Calculations on In4GaSb5 (I-4) with DFT (r2SCAN) yield a D$_{calc}$ of 5.585 g/cm^3, a mean nearest-neighbour distance of 2.749 angstrom, a unit cell dimension a of 10.22 angstrom, a cell length c of 6.472 angstrom and an average nearest-neighbor distance at the 4-coordinate Sb site of 2.803 angstrom.
As measured, Ta (Im-3m) has a Young's modulus of 186 GPa (bulk). As measured, Ta (bcc, Im-3m) has a shear modulus of 68.6 GPa. Calculations on Ta (Pm-3n) with DFT (PBEsol) yield an electronic density of states near the Fermi level (within about 0.2 eV) of 0.992 states/eV per atom, an isotropic shear modulus μ (Hill approximation) of 59.79 GPa, an isotropic Young's modulus in the Voigt–Reuss–Hill (VRH) scheme of 163.6 GPa, a C$_{11}$ of 301.0 GPa, a C$_{12}$ of 159.8 GPa and a C$_{44}$ of 53.49 GPa.
With DFT (PBEsol), we obtain for monoclinic CuLaCaAsP (Cm, monoclinic) an average distance from the Ca site to the atoms in its nearest-neighbour shell of 2.962 angstrom.
With DFT (r2SCAN), we obtain for orthorhombic Al$_4$Si$_2$SeS (Aem2, orthorhombic) an electron effective mass of 0.30 mₑ.